crystal, space group, case, method, remark, result
Ca2YAgSe4, P2/m, -, r2SCAN meta-GGA, -, volume per atom 25.2 A^3/atom
ZrV2Ru3, P4/mmm, "(110) surface, 6.3 Å film", mBEEF, -, average DOS within approximately ±0.2 eV of the Fermi level 1.012 states/eV per atom
vanadium silicide (V5Si), "Cmmm, No. 65", "(100) surface, 8.1 Å thick film", optB88-vdW, -, electron work function 4.92 eV
FeCoAl2, Fm-3m, -, HISS, -, calculated band gap 0.00 eV
intermetallic Ag4CuIn, "P4/mmm, No. 123", "Mg_Ag (13-fold site), substitution level 1/16", r2SCAN meta-GGA, -, lattice constant a 3.003 Å; lattice parameter c 11.48 Å; avg. dopant–NN distance (13 neighbors) 2.894 Å; relative change in volume per atom 0.289 %
chromium gallium sulfide (CrGa2S4), "P-3m1, No. 164", "two-dimensional structure, 1-layer slab", OFR2, doubtful, electron work function 3.63 eV
AlInCu2S2Se2, "C2, No. 5", "(100) surface, 13.8 Å thick film", HSE06 hybrid DFT, -, calculated Eg^dir 2.110 eV
Ta4Ir, I4/m, "(101) surface, 9.0 Å film", DFT (PBEsol), -, E_surf 3.18 J/m^2
Ca4Pt3, R-3m, "neutral Ca vacancy (5-fold site), 28-atom cell", r2SCAN meta-GGA, -, mean outward relaxation of the nearest neighbours around the defect 0.129 Å; maximum host-atom displacement Δr_max 0.255 Å
titanium indium nitride (Ti3InN2), "P6_3/mmc, No. 194", "neutral V_In, 48-atom cell, μi = μi(pure element)", HSE06 hybrid DFT, doubtful: it includes the strain energy of another functional's geometry, ΔEf 1.90 eV
NbRhNi2, Pmmn, -, DFT (PBEsol), -, bulk modulus B 248 GPa
intermetallic La2NiAgZn, "P2_1/m, No. 11", "(001) surface, 6.9 Å thick film", SG4, doubtful: it includes the strain energy of another functional's geometry, E_surf 0.85 J/m^2